| compound | system | functional | remark | result |
|---|---|---|---|---|
| gaseous SiH(NEt2)2 | name: bis(diethylamido)hydridosilicon | r2SCAN-D4//ωB97X-D3(BJ) | not checked against measurements | vertical ionization energy 6.44 eV; adiabatic ionization energy 5.30 eV; vertical electron affinity 0.15 eV; adiabatic electron affinity 0.93 eV; anion vertical detachment energy 1.73 eV |
| low-density amorphous InGaZnO4 (4.75 g/cm³) | O atom (bonded to 1 In, 1 Ga and 1 Zn; 2.98 Å from the defect) at interstitial H (charge -1; as H on metal; nearest metals Ga at 1.6 Å, Zn at 2.1 Å, Ga at 3.2 Å, Zn at 3.4 Å and In at 3.7 Å) | r2SCAN | not checked against measurements; a learned potential made the glass; usually not the lowest form at this charge; without the cell's charged background, about 0.2 eV higher per unit of positive charge; with the core hole its sign may differ | initial-state O 1s binding-energy shift (relative to its element's mean in the defect-free film) -1.15 eV; initial-state O 1s binding-energy shift (relative to the same atom without the defect) -0.19 eV |